Calculated properties

DFT-r2SCAN run on LiC12 (space group P6/mmm), sheet, 1 layer finished: work function Φ = 3.3 eV
DFT-PBEsol run on Nb3InN4 (space group Pm-3m) finished: mean density of states in a window of roughly ±0.4 eV centred on EF = 0.561 states/eV per atom, VRH shear modulus G = 40.51 GPa, isotropic Young's modulus in the Voigt–Reuss–Hill (VRH) scheme = 115.9 GPa, largest normal-mode wavenumber at the simulation cell's Brillouin-zone center = 512.0 cm^-1
DFT-PBEsol run on Cd4SeS2Te (space group Pmm2) finished: E_f = -0.5 eV per atom
DFT-HSE06 run on PbSiC2 (space group P3m1) finished: calculated band gap Eg = 1.5 eV